Computed values

According to r2SCAN, cleavage fracture on a (100) plane decorated with Pt_Mo substitutional defects in Mo (Im3̄m, #229) (2.52 Pt per nm² or 1 per 4 primitive cells of the plane, neutral cell, cut between atomic planes 1.58 Å apart) (remark: this method missed its lab check; r2SCAN probably overstates the clean faces' magnetism) has a change in relaxed work of separation per Pt atom (bulk-to-surface segregation energy, negative if embrittling) of -2.23 eV and a relative change in relaxed cleavage energy compared with the pristine crystal of -13.2 %.